Computed values

compound  symmetry  system  theory  average net Bader charge of 3 arsenic atoms at a distance of 2.7 Å from the defect centre [e]  average net Bader charge of 3 gallium atoms at a distance of 3.8 Å from the defect centre [e]  average net Bader charge of 6 gallium atoms at a distance of 4.0 Å from the defect centre [e]  average net Bader charge of 2 arsenic atoms at a distance of 4.3 Å from the defect centre [e]  average net Bader charge of 3 gallium atoms at a distance of 4.8 Å from the defect centre [e]
zinc-blende GaAs  F-43m  B on Ga's site next to a vacancy of As, charge +3  r2SCAN  -0.52  0.62  0.68  -0.65  0.66